- Bi2Ge3Se6 (R3m): HSE06 with spin-orbit coupling narrowing of HSE06's band gap by spin-orbit coupling 0.00 eV
- AgIn₅Se₄S₄ (F4̄3m): HSE06 with spin-orbit coupling narrowing of HSE06's band gap by spin-orbit coupling 0.00 eV
- CuHgZnAlTe₄ (I4̄): HSE06 with spin-orbit coupling narrowing of HSE06's band gap by spin-orbit coupling 0.27 eV